We ran DD-PBE0 + transition-state theory with r2SCAN prefactors on a single H trapped at an O vacancy in amorphous In–Ga–O with an In:Ga cation ratio of 3:1 (average over sites) (remark: a learned potential made the glass; not checked against measurements; in r2SCAN it would probably ionise first at some sites) and found that its log₁₀ Γ (Γ in s⁻¹), minimum-barrier hop from metal-bonded H to hydroxyl, charge +1, T = 100 °C is -2.0, its log₁₀ Γ (Γ in s⁻¹), minimum-barrier hop from metal-bonded H to hydroxyl, charge +1, T = 250 °C is 2.3 and its log₁₀ Γ (Γ in s⁻¹), minimum-barrier hop from metal-bonded H to hydroxyl, charge +1, T = 400 °C is 4.8.
We ran RPBE ΔSCF on r2SCAN+rVV10 geometries on a C atom (bonded to 2 C and S) of intact adsorbed PhSH on bare TiN(100) (coverage 0.86 per nm²) (remark: not checked against measurements) and found that its core-level C 1s binding-energy shift (relative to C bonded to 2 C and S in gaseous PhSH, after adding the adsorbate-free surface's work function) is -2.79 eV.
When the gas-phase electron-impact dissociative ionization e + GeBrI₃ → GeI₃⁺ + Br + 2e is calculated with ωB97M-V//ωB97X-D3(BJ) (remark: not checked against measurements), the thermodynamic energy threshold E_thr at 0 K is 10.50 eV.
When Ta₂Se in P4/nmm (at the r2SCAN equilibrium geometry) is calculated with r2SCAN with spin–orbit coupling + Boltzmann transport with a constant relaxation time (remark: the same calculation in r2SCAN missed its lab check on Hall coefficients for a constant mean free path; without dispersion, so weakly bound layers or chains may lie too far apart; the mean Hall coefficient's sign depends on the scattering that is assumed; so anisotropic that a polycrystal's value can lie far from the mean), the low-field ordinary Hall constant at 295 K for a field applied along the a direction (positive if hole-like) is -4.29 ×10⁻¹⁰ m³/C, the low-field ordinary RH (295 K, H ∥ c) is 17.7 ×10⁻¹⁰ m³/C and the ordinary Hall effect (OHE) coefficient averaged over orientations at 295 K (weak field, negative for electrons) is 3.03 ×10⁻¹⁰ m³/C.
We ran r2SCAN+rVV10 on TaF₅ adsorbed on the hydroxylated (0001) surface of α-Al₂O₃, with 15.3 bridging OH groups per nm² (non-dissociative adsorption, θ = 0.73 nm⁻²) (remark: a bond of the surface opens) and found that its net charge of the adsorbed species by Bader partitioning is -0.18 e and its adsorption-induced vacuum level shift is 1.13 eV.
When CH₂OH on the Si-terminated (111) surface of CoSi₂ is calculated with rev-vdW-DF2, the shortest interfacial C–Si bond, adsorbate C to surface Si is 1.96 angstrom, the largest C-H bond length inside the adsorbate is 1.11 angstrom, the intramolecular C–O bond length of the adsorbed species is 1.41 angstrom and the intramolecular O–H bond length of the adsorbed species is 0.98 angstrom.
We ran transition-state theory on optB88-vdW//r2SCAN+rVV10 on bis(cyclopentadienyl)dihydridomolybdenum adsorbed on a full inhibitor layer of bis(dimethylamino)dimethylsilane (bound by SiMe2(NMe2)2 → SiC6H17N2* + ½ H2; 2.0 per nm²) on clean Mo(110) (supercell area of 1.54 nm²) (remark: not checked against measurements; with estimated vibrations) and found that its Arrhenius activation energy of molecular desorption at 250 °C is 0.73 eV, its 150 °C rate constant for desorption as the intact molecule, as log10(k/s⁻¹) is 8.3, its 250 °C rate constant for desorption as the intact molecule, as log10(k/s⁻¹) is 10.0 and its 350 °C rate constant for desorption as the intact molecule, as log10(k/s⁻¹) is 11.1.
We ran B3LYP-D4/C-PCM on the first intermediate in the aqueous cleavage of the Ge-N bond of Ge(OH)3-NHGeH3 (a cluster model of germanium oxynitride) by HF2⁻ (3 further explicit waters, etchant at 1 mol/L, associative path; at this point: adduct) and found that its d(Ge–N) for the bond to the leaving group is 2.025 angstrom, its Ge–F distance to the incoming group is 1.870 angstrom and its angle between the newly formed bond and the leaving-group bond is 174 °.
When tetragonal (P42/nmc) ZrO2 with La on 12.5% of the cation sites and compensating vacancies on 3.12% of the O sites (clamped to the polar phase's (111) plane at 0% biaxial strain, in its own lowest orientation, one quasi-random Zr28La4O62 cell) is calculated with DFT (LDA) (remark: the same calculation in r2SCAN+rVV10 missed its lab check), the mean static dielectric constant at fixed strain is 36.1, the static relative permittivity perpendicular to the film plane, strain held fixed, 4-fold axis inclined about 55° to the normal is 31.7, the lowest principal low-frequency permittivity at constant strain, electronic plus ionic is 26.3, the intermediate principal static dielectric constant at constant strain is 33.6 and the highest principal component of the static clamped-strain permittivity is 48.4.
When the reaction Ca(Me2amd)* + H(Me2amd)(g) → Ca(Me2amd)2* + H* (on O) (Me2amd = N,N'-dimethylacetamidinate) at a top Ca atom (originally bonded to 5 O) on clean CaO(100) slab (cell area 1.37 nm²) is calculated with ωB97M-V//r2SCAN+rVV10 (remark: not checked against measurements; a state may be metastable), the ligand uptake energy (negative = exothermic) is -1.21 eV.
When a C atom (bonded to 3 H and C; one of 3 alike) of intact adsorbed AlEt3 on 4H-SiC(0001) with each outermost Si capped by one OH (areal coverage of 1.02 per square nanometer) is calculated with r2SCAN ΔSCF on r2SCAN+rVV10 geometries (remark: not checked against measurements; an idealized termination), the C 1s CLS (zero at C attached to 3 H and C in gas-phase AlEt3) is -1.67 eV, the initial-state part of the C 1s shift (relative to C bonded to 3 H and C in gaseous AlEt3) is -0.58 eV and the final-state (screening) part of the C 1s shift (relative to C bonded to 3 H and C in gaseous AlEt3) is -1.09 eV.
When the second transition state in the aqueous cleavage of the Ga-O bond of [Ga(OH)3-OSi(OH)3]⁻ (a cluster model of a silicate of Ga) by H2O2 (keeping its O-O bond) (3 further explicit waters, etchant at 1 mol/L, a path on which the metal first binds the new group; at this point: 2 H transfers) is calculated with B3LYP-D4/C-PCM, the d(Ga–O) for the bond to the leaving group is 2.061 angstrom and the imaginary frequency magnitude is 922 cm⁻¹.
We ran ωB97M-V/C-PCM//B3LYP-D4 on the rupture of the Si–N linkage of Si(OH)₃–NHSi(OH)₃ (a molecular model of silicon nitride) on reaction with the F⁻ ion in water (3 additional explicit H₂O, etchant at 1 mol L⁻¹, associative reaction path) (remark: this method missed its lab check; the change with temperature is unreliable; ωB97M-V's Si-N barriers are far below those from measured etch rates) and found that its decadic logarithm of the Eyring–Polanyi rate per bond in s⁻¹ at 80 °C with etchant at 1 mol dm⁻³ is 4.7.
We ran a mean-field microkinetic model on r2SCAN+rVV10//rev-vdW-DF2 (worse than guessing on published processes) on thermal ALD of Ru on Ru(0001) from Ru(EtCp)(dmpd), then NH3 (doses: 10 Pa for 2 s then 100 Pa for 10 s, with 5 s purges, dmpd: 2,4-dimethylpentadienyl) (remark: this model missed its lab check; the model has no sink for the precursor's carbon, so any that stays limits growth; no growth of Ru, with solid C favoured; that may be false, as this functional puts deposition too far uphill) and found that its net Ru deposition per ALD cycle at 100 °C is 0.00 atoms/nm², its net Ru deposition per ALD cycle at 200 °C is 0.00 atoms/nm², its net Ru deposition per ALD cycle at 300 °C is 0.00 atoms/nm² and its net Ru deposition per ALD cycle at 400 °C is 0.00 atoms/nm².
We ran HSE06 ΔSCF on a Si atom (bonded to 1 H at 1.46 Å and 3 O at 1.61 to 1.62 Å; bonded to the added H; 2.9 Å into the amorphous SiO2 from the SiO2/HfO2 interface nearest the channel's upper face) at interstitial H (charge -1; 2.2 Å into the amorphous SiO2 from the Si0.75Ge0.25/SiO2 interface at the channel's upper face) in a stack of HfO2/SiO2 on Si0.75Ge0.25(001) strained to Si (remark: atoms' shifts narrowly missed their lab check; one small model of the interface; the alloy is an ordered stand-in; includes a wider rearrangement of the stack; atoms move off their sites; the frozen core made Si's shifts 12% too large in test molecules) and found that its Si 2p BE shift vs. the same atom without the defect is -0.40 eV.
When the gas-phase dissociative electron attachment e⁻ + GeMe3(OPh) → GeMe3⁻ + OPh is calculated with r2SCAN-D4//ωB97X-D3(BJ) (remark: not checked against measurements), the thermodynamic energy threshold E_thr at 0 K is 2.01 eV.
We ran rev-vdW-DF2 on Ta in place of one Mo atom 4.6 Å below the Si-terminated hexagonal MoSi2(10-11) surface and found that its vertical offset of Ta above the highest atoms of the clean substrate is -4.54 angstrom, its Ta off-centering distance is 0.03 angstrom, its nearest Ta–Si separation is 2.57 angstrom, its QTAIM charge of Ta is 0.81 e and its Δr_max (host atoms) is 0.06 angstrom.
When the point defect Sb_N in wurtzite GaN (N↑ − N↓ equivalent to 1 μB at q = +1 and 0 μB at q = 0) is calculated with hybrid DFT (HSE06), the generalised configuration coordinate offset ΔQ between the +1 and 0 charge states is 1.48 amu^½ Å and the max. atomic displacement, +1/0 is 0.09 angstrom.
We ran ωB97M-V//ωB97X-D3(BJ) on gas-phase ligand exchange between VOCl₃ and AlH₃ to form VH(O)Cl₂ and AlH₂Cl (remark: not checked against measurements) and found that its ΔH_rxn at 298 K is -43.9 kJ/mol, its ΔG_rxn (100 °C, 1 bar) is -54.7 kJ/mol, its ΔG_rxn (200 °C, 1 bar) is -57.6 kJ/mol, its ΔG_rxn (300 °C, 1 bar) is -60.4 kJ/mol and its ΔG_rxn (400 °C, 1 bar) is -63.3 kJ/mol.
We ran transition-state theory on rev-vdW-DF2//r2SCAN+rVV10 (no better than guessing on published processes) on the initial uptake of HfCl4 after the inhibitor 1-hexyne (100 Pa; a full layer wherever it stays) on bare Cu(111) vs. a-SiO₂ (4.1 OH/nm²) (P_prec = 10 Pa) (remark: this method missed its lab check on sticking probabilities; first steps on ideal surfaces, not a film's selectivity; one patch of a glass that a learned potential made; the limits are for a further step that takes 1 s or no time; the slab has a lower form; this approach missed its lab check on selectivity; uptake on Cu(111) may be too low) and found that its lower limit of log10 of the uptake-rate ratio Cu(111)/SiO₂ at 150 °C is -8.7 and its upper limit of the common logarithm of the uptake rate on Cu(111) divided by that on SiO₂, 150 °C is 0.1.
We ran r2SCAN+rVV10 on orthorhombic Pca2_1 ZrO₂:Sc (6.25% of cation sites) with compensating vacancies on 1.56% and additional uncompensated vacancies on 1.56% of the O sites (zero external stress, single Zr₃₀Sc₂O₆₂ SQS cell, concerted ferroelectric switching via tetragonal geometry) (remark: this method missed its lab check; real films switch at far lower fields) and found that its intrinsic coercive field from the maximum slope of the switching path, forward is 8.4 MV/cm and its intrinsic coercive field for backward switching, from the steepest slope of the energy path is 7.7 MV/cm.
We ran LAK on LuAgSn in P6̄2m (at the r2SCAN equilibrium geometry) and found that its mean Fermi velocity vF is 5.22 ×10⁵ m/s.
When the N_O–Cuᵢ complex in low quartz (SiO₂) (charge -1, spin 1/2, about C1 symmetry, nucleus: O with 2 Si at 1.59 to 1.65 Å, 3.7 Å from the atom with the most spin) is calculated with r2SCAN on HSE06 geometries (remark: this charge is never the stable one), the CQ(¹⁷O) is -5.25 MHz and the ∫(ρ↑ − ρ↓) dV over the atom's Voronoi cell is 0.009 electrons.
When interstitial H in amorphous In-Zn-O with an In/Zn atomic ratio of 1/3 (sample #1, 153 atoms) is calculated with HSE06 + transition-state theory with r2SCAN prefactors (remark: a learned potential made the glass; the activation energy is too high, to judge by measurements), the defect diffusivity at 100 °C in charge state +1, as log10(D in cm²/s) is -16.7, the defect diffusivity at 200 °C in charge state +1, as log10(D in cm²/s) is -13.4, the defect diffusivity at 300 °C in charge state +1, as log10(D in cm²/s) is -11.3 and the defect diffusivity at 400 °C in charge state +1, as log10(D in cm²/s) is -9.9.